Calculated properties

Task: estimate the DFT (r2SCAN) result for SnO (tin(II) oxide) (space group P2_1/c, No. 14).
Answer: theoretical E_P at the smallest direct gap 0.37 eV

Q: What does vdW-DF-cx give for Li1 O6 Po1 Sb1 (space group P312, No. 149)?
A: The theoretical bandgap is 1.0 eV.